With HSE06 hybrid DFT, we obtain for an Al dangling bond (backed by three N) with Mg in place of the Al near the interface of Si3N4 on the polar faces of Al0.25Ga0.75N (0.7 Å into the Al0.25Ga0.75N from interface 1, the metal face, (0001), of Al0.25Ga0.75N against Si3N4) (remark: one site in one model; this method missed its lab check) an isotropic HFCC (25Mg) of the atom with the largest spin population, charge state -1 of -49.7 MHz. With RPBE//r2SCAN+rVV10, we obtain for the ligand transfer O* + CF4 → O-CF3* + F*, which hands F to a top In atom (originally bonded to 5 O) on adsorbate-free In₂O₃(111) (bixbyite) (surface unit cell of 1.78 nm²) (remark: not checked against measurements) an adsorption energy before reaction (negative if bound) of 0.20 eV. With r2SCAN meta-GGA, we obtain for interstitial F at the coherent twin boundary on (111) in Pt (Fm-3m) a Bader charge of F at the lowest-energy site in the fault of -0.65 e, a d_NN(F), lowest-energy fault site of 2.128 Å, a Bader charge on F in the bulk-like region far from the fault of -0.63 e, a shortest interatomic distance to F at a site far from the fault of 2.095 Å and a relaxation volume at a bulk-like site far from the fault plane of 16.2 Å^3. Calculations on a H–Mg defect pair (Hᵢ–Mg_{B}) in hexagonal boron nitride (at the measured lattice, charge +1, C1 but nearly Cs symmetry, local vibrational mode: the only one, mainly a stretch of N-H) with r2SCAN meta-GGA yield a fractional contribution of the defect's hydrogen atom to the kinetic energy of the mode of 0.93, a fraction of the mode's kinetic energy on one N atom 1.02 Å from the defect H atom of 0.07 and an inclination to the c axis of the motion of the hydrogen atom in the defect of 59 °. Calculations on defect complex V_O + 2 H near the heterointerface of a monoclinic HfO₂(001) film on amorphous SiO₂ (2.5 Å from interface 1 in m-HfO₂) with HISS (remark: one site in one model; not checked against measurements) yield a total binding energy with respect to 2 isolated H atoms (positive = stable), with the charge state held at +2 of 5.90 eV, a total binding energy with respect to 2 isolated H atoms (positive = stable), with the charge state held at +1 of 4.99 eV, a total binding energy with respect to 2 isolated H atoms (positive = stable), with the charge state held at 0 of 5.60 eV, a total binding energy with respect to 2 isolated H atoms (positive = stable), with the charge state held at -1 of 5.42 eV, a total binding energy with respect to 2 isolated H atoms (positive = stable), with the charge state held at -2 of 5.86 eV and a binding energy (positive if bound) relative to 2 free H atoms (Fermi level at mid-gap of monoclinic HfO2) of 5.90 eV. Calculations on a P atom (in ClP; bonded to Cl, and to 2 O of the surface) of reacted PCl3 (split into ClP (on O) and 2 × Cl (on Zr)) on hydroxylated (1̄11) face of monoclinic-phase ZrO₂ bearing 4.5 bridging OH groups per square nanometer (surface coverage 0.75 nm⁻²) with PBEsol ΔSCF on r2SCAN+rVV10 geometries (remark: its lab check passed, but had no case like this; other products may be lower) yield a P 2p3/2 core ionization energy (relative to the vacuum level of the surface with no adsorbate, calibrated using one experimental peak) of 137.31 eV. Calculations on a Ge–Ge defect pair (Ge_{Al}–Ge_{Al}) in aluminum nitride (AlN) (charge -1, spin 1/2, about Cs symmetry, nucleus: N with 3 Al at 1.86 to 1.89 Å and 1 Ge at 2.03 Å, 4.34 Å from the atom with the most spin, mean of 2 alike) with r2SCAN on HSE06 geometries (remark: this charge is never the stable one) yield an e²Qq/h (¹⁴N) of 1.21 MHz and a site spin magnetisation (Voronoi-cell integration) of 0.042 electrons. With HSE06 hybrid DFT, we obtain for a N–Sn defect pair (Nᵢ–Sn_{Hf}) in monoclinic hafnia (#14) (charge +2, spin 1/2, about C1 symmetry, nucleus: Hf with 7 O at 2.02 to 2.24 Å and 1 N at 2.60 Å, 2.6 Å from the atom with the most spin) (remark: the isotropic part lacks core polarization) a smallest-magnitude principal value of the ¹⁷⁷Hf hyperfine tensor of 7.97 MHz, a ¹⁷⁷Hf HFC principal value A_ii (second largest in magnitude) of 8.92 MHz and a ¹⁷⁷Hf principal hyperfine coupling constant (largest in magnitude) of 10.7 MHz. Calculations on the reaction CH3CNHCH* → CH3CNCH* + H* on Co/Si-terminated CoSi2(110) with harmonic transition-state theory on r2SCAN+rVV10//rev-vdW-DF2 (remark: the same calculation in rev-vdW-DF2 missed its lab check on barriers) yield a log10 of the rate constant of the forward reaction in s⁻¹ at 200 °C of 0.0, a log10 of the rate constant of the forward reaction in s⁻¹ at 300 °C of 2.4, a log10 of the rate constant of the forward reaction in s⁻¹ at 400 °C of 4.0 and a 300 °C reverse rate constant per site at unit coverages, log10(k/s⁻¹) of 1.1. With r2SCAN+rVV10, we obtain for an N atom (bonded to 2 C and Hf, and to Si of the surface; one of 2 alike) of intact adsorbed Hf(NMe2)4 on clean β-Si₃N₄(101̄0) surface (surface coverage 0.76 nm⁻²) (remark: at best metastable, as a reacted form is lower; a bond of the surface opens) a smallest bonded N–C distance of 1.48 Å, a maximum N–C bond length of 1.50 Å, a N-Hf bond distance of 2.25 Å, a r(N_ads–Si_surf) of 1.85 Å and a perpendicular height above the outermost heavy atom of the adsorbate-free substrate of 2.2 Å. Calculations on the first intermediate in the wet F⁻ etch of silicon nitride, cleaving the Si-N bond of the cluster model Si(NH₂)₃-NH₂ in aqueous solution (1 further explicit water, etchant at 1 mol/L, associative path; at this point: adduct) with B3LYP-D4/C-PCM yield a Si(central)–N(leaving) bond length of 1.868 Å, a Si–F distance to the incoming group of 1.806 Å and an angle between the newly formed bond and the leaving-group bond of 178 °. Calculations on an O atom (bonded to 2 Ga and 1 Zn at 1.82 to 1.90 Å) in amorphous Ga-Zn-O with Ga:Zn = 2:1 (quenched structure 8, no defects) with r2SCAN with semicore states (remark: such values missed their lab check; a learned potential made the glass) yield a ¹⁷O quadrupole coupling constant (C_Q) of 5.53 MHz. With DFT (PBEsol), we obtain for the band of the Zn-C stretch of CH2 bonded to C and Zn (one mode per cell) at the reacting site after the step O-SiMe3* + ZnEt2 → O-ZnEt* + SiMe3Et (earlier: SiMe3(NMe2) binds at O-H and loses NMe2 as HNMe2) on α-cristobalite SiO₂(101) with a single-silanol density of 4.9 nm⁻² (1.6 nm² supercell) (remark: the product may have lower forms) a mean bond distance of the stretching bonds of 1.921 Å. Calculations on aqueous-phase rupture of the Si-H bond of the Si model Si(SiH₃)(OH)₂-H by HF₂⁻ accompanied by NH₄⁺ (microsolvated by 3 additional H2O, c(preassociated etchant) = 1 mol/L, associative path) with PBE0-D3(BJ)/SMD//B3LYP-D4 (remark: this method missed its lab check) yield a ΔG‡(25 °C, largest rise from reactants or any earlier minimum) of 55.4 kJ/mol and a log₁₀(k_TST/s⁻¹) per bond (25 °C, [preassociated etchant] = 1 M) of 3.1. With rev-vdW-DF2, we obtain for Al(N(CH₃)₂)2I adsorbed at the Al termination of D0₂₃ ZrAl₃(110) (remark: some starts fell apart, so it may be short-lived) a shortest Al-Al bond length at the adsorbate/surface interface of 2.81 Å, a nearest-neighbour Al_ads–Zr_surf distance of 2.94 Å, a nearest-neighbour N_ads–Al_surf distance of 2.02 Å, a longest intra-adsorbate Al-N bond length of 2.03 Å, a longest intra-adsorbate C-N bond length of 1.49 Å and a r(Al–I) within the adsorbate of 2.64 Å. With optB88-vdW//rev-vdW-DF2, we obtain for the dissociation of adsorbed HCHO to adsorbed HCO and H on Mo(110) with 2.3 preadsorbed acetylacetonate ligands per nm² (1.75 nm² cell, acac: acetylacetonate) (remark: the same calculation in rev-vdW-DF2 missed its lab check on clean surfaces' barriers; the layer has a lower arrangement that the search missed; the clean surface's cell may differ in width) a ΔE_a,app (covered − clean), with gas-phase reference states of 0.30 eV. With HSE06 hybrid DFT, we obtain for a substitutional Ni impurity at the Ti site (Ni_{Ti}) in tetragonal STO (#140) (spin magnetic moments of 0 and 1 μB in charge states 0 and -1, respectively) (remark: one charge is never the lowest (negative U); depends on the cell's size; may include a distortion of the host itself) a configuration coordinate displacement ΔQ for the 0/-1 transition of 2.22 amu^½ Å and a maximum ionic displacement between the 0 and -1 charge states of 0.21 Å. With r2SCAN ΔSCF on r2SCAN+rVV10 geometries, we obtain for an O atom (bonded to H and C, and to Ta of the surface) of intact adsorbed EtOH on amorphous Ta2O5 with 4.7 OH per nm² (coverage 0.79 per nm²) (remark: not checked against measurements; one small patch, and a learned potential made the glass; the surface is metastable, as it has a lower form) a ΔE_B(O 1s) relative to O bonded to H and C in gas-phase EtOH of -0.35 eV, an initial-state part of the O 1s shift (relative to O bonded to H and C in gaseous EtOH) of 1.64 eV and a final-state (screening) part of the O 1s shift (relative to O bonded to H and C in gaseous EtOH) of -1.99 eV. With rev-vdW-DF2, we obtain for the splitting of surface-bound AlH(N(CH₃)₃) into surface-bound AlH and N(CH₃)₃ fragments on the Al-terminated (100) face of NiAl (remark: this method puts whole depositions too far uphill) an energy of reaction with all species adsorbed separately of -0.08 eV. Calculations on the etch step (*Si)2(*SiI)SiI + HF(g) → (*Si)2(*SiI)SiF + HI(g) (HF replacing I) on Si(100)-(2×1), with one I on each dimer atom (1.18 nm² cell) with r2SCAN+rVV10 (remark: includes the strain of a crowded layer) yield a ΔE_ZPE, adsorbed reactant to TS of -0.11 eV, a zero-point energy correction to the TS energy with respect to the isolated reactants of -0.08 eV, a vibrational zero-point correction to ΔE_ads of the unreacted molecule of 0.03 eV and a vibrational zero-point energy of the separated products relative to that of the separated reactants of -0.05 eV. With r2SCAN meta-GGA, we obtain for CoAl (Pm-3m) (in hydrostatic tension) (remark: run without spin, though a magnetic state lies lower at the highest stress) a frequency of the softest non-translational phonon mode in a small supercell under 12% mean linear strain (negative values denote imaginary modes) of 2.84 THz. Calculations on the reaction Ru(CH2CHCHCH2)(PhEt)* → Ru(PhEt)* + CH2CHCHCH2* on Ru(0001) precovered with 1.3 PhEt per nm² (1.59 nm² cell, PhEt: ethylbenzene) with harmonic transition-state theory on rev-vdW-DF2 (remark: this method missed its lab check on clean surfaces' barriers; an adsorbate's ring lies on the surface, and has nearly left its metal; the barrier may be far too high, as the path may not begin at the reactant's lowest pose; DFT didn't follow the whole path; may be too fast, as any rise to the separated fragments isn't counted) yield a log10 of the rate constant of the forward reaction in s⁻¹ at 200 °C of 7.1, a log10 of the rate constant of the forward reaction in s⁻¹ at 300 °C of 8.0 and a log10 of the rate constant of the forward reaction in s⁻¹ at 400 °C of 8.6. Calculations on a Mg–C defect pair (Mg_{Hf}–C_{O}) in ordered Hf₀.₅Zr₀.₅O₂ (#7) (polar orthorhombic phase, Hf and Zr in alternate (001) planes, charge +1, spin 1/2, on the O site with 2 Hf and 1 Zr at a mean 2.11 Å, about C1 symmetry, nucleus: Zr with 7 O at 2.10 to 2.30 Å, 2.98 Å from the atom with the most spin) with HSE06 hybrid DFT (remark: this charge is never the stable one; the isotropic part is numerically unsure by about 3 MHz; the isotropic part lacks core polarization) yield an isotropic ⁹¹Zr HFCC of -21.3 MHz. Calculations on an In atom (bonded to 5 O and 1 H; to 5 O without the defect; 2.00 Å from the defect) at an O vacancy holding two H (charge +2; as one H on metal and a hydroxyl; the missing O was bonded to 2 In and 1 Zn; nearest metals Zn at 1.9 Å, In at 2.0 Å, In at 2.0 Å, In at 3.2 Å and Zn at 3.9 Å) in amorphous In-Zn-O with In:Zn = 1:2 with LAK on r2SCAN geometries (remark: such values missed their lab check, which had only other elements; a learned potential made the glass) yield a C_Q(¹¹⁵In) of 151 MHz.